Simulation summary

HSE06 (partly with r2SCAN force constants) + T-matrix and Boltzmann transport run on 3C-silicon carbide, tantalum-on-carbon substitution, 1×10²⁰ cm⁻³ defects in the +3 charge state, Ta displaced on relaxation into an interstitial–vacancy-like pair, without phonon–carrier scattering (remark: the same calculation in r2SCAN missed its lab check on dopants that give free carriers; the defect's scattering is probably a little low; may not be converged in the phonon mesh) finished: lattice thermal conductivity κL at 300 K including only the force-constant perturbation of the defect = 194 W m-1 K-1
PBEsol (partly with r2SCAN force constants) + T-matrix and Boltzmann transport run on wurtzite AlN (P63mc), B on N's site, charge -2, no free-carrier scattering, averaged over directions (remark: the same calculation in r2SCAN missed its lab check on dopants that give free carriers; the defect's scattering is probably a little low; the change in the bonds probably reaches beyond the atoms calculated) finished: lattice heat conductivity for 1 × 10¹⁷ defects per cubic centimetre at 300 K = 312 W m-1 K-1, κph (T = 300 K, n_def = 1 × 10¹⁸ cm⁻³) = 308 W m-1 K-1, lattice thermal conductivity at 300 K for a defect concentration of 1 × 10¹⁹ cm⁻³ = 275 W m-1 K-1, lattice thermal conductivity κL (300 K, 1e20 defects/cm³) = 162 W m-1 K-1, κph (T = 300 K, n_def = 1 × 10²¹ cm⁻³) = 56.1 W m-1 K-1
r2SCAN + T-matrix and Boltzmann transport run on ZnInGaO4 (R3m), Fe on Zn's site, ordered model, charge +1, 5 unpaired electrons, no free-carrier scattering, averaged over directions (remark: this method missed its lab check on dopants that give free carriers; the defect's scattering is probably a little low; leaves out scattering by the defect's spin or reorientation; the real, disordered material conducts heat much less well) finished: lattice heat conductivity for 1 × 10¹⁷ defects per cubic centimetre at 300 K = 24.8 W m-1 K-1, κph (T = 300 K, n_def = 1 × 10¹⁸ cm⁻³) = 24.8 W m-1 K-1, lattice thermal conductivity at 300 K for a defect concentration of 1 × 10¹⁹ cm⁻³ = 24.7 W m-1 K-1, lattice thermal conductivity κL (300 K, 1e20 defects/cm³) = 23.8 W m-1 K-1, κph (T = 300 K, n_def = 1 × 10²¹ cm⁻³) = 19.1 W m-1 K-1